Simulation summary

Within r²SCAN, interstitial Au diffusion in tetragonal STO (q = +1) is found to have a three-dimensional migration energy of 1.69 eV.